r²SCAN gives the (111) surface of LaAl11 [I41/amd] an E_surf of 0.93 J/m2.

r²SCAN gives the (100) facet of tetragonal ThNi2Sn2 [P4/nmm, No. 129] (spin polarization neglected) an E_surf of 1.26 J/m2.

r²SCAN predicts that the (110) surface of InGa7O12 [P-1] has an E_surf of 0.61 J/m2.

r²SCAN gives the (130) surface of Cu2GaTe3 [Imm2] an E_surf of 0.45 J/m2.

LDA gives the (113) facet of tetragonal Pd8Sn2As [P4/mmm, No. 123] an E_surf of 1.44 J/m2.

r²SCAN gives the (10-13) facet of hexagonal YPtAs [P63/mmc, No. 194] an E_surf of 1.23 J/m2.

r²SCAN gives the (001) surface of Be2PbSiP4 [I-4] an E_surf of 0.84 J/m2.

r²SCAN predicts that the (10-11) surface of ZrSn2 [P6222] has an E_surf of 1.09 J/m2.

r²SCAN predicts that the (102) facet of melilite-type Na2ZnV2O7 has an E_surf of 0.37 J/m2.

r2SCAN+rVV10 predicts that the (100) facet of monoclinic Tl2Zn3F8 [C2/m, No. 12] has an E_surf of 0.19 J/m2.

r²SCAN gives the (02-3) facet of triclinic La8Sc7VO24 [P-1, No. 2] an E_surf of 1.24 J/m2.

r²SCAN gives the (001) surface of Hf3Sn [I4/mmm] an E_surf of 1.68 J/m2.

r²SCAN predicts that the (001) surface of Ba7Fe7F34 [C2/m] has an E_surf of 0.55 J/m2.

r2SCAN+rVV10 gives the (0001) surface of La5Ge3N [P63/mcm] an E_surf of 1.10 J/m2.

r²SCAN gives the (102) facet of orthorhombic Ag4Sb2O5 [Pnna, No. 52] an E_surf of 0.25 J/m2.

r²SCAN predicts that the (10-10) facet of trigonal Cu18Sc17InO36 [P-3m1, No. 164] has an E_surf of 0.92 J/m2.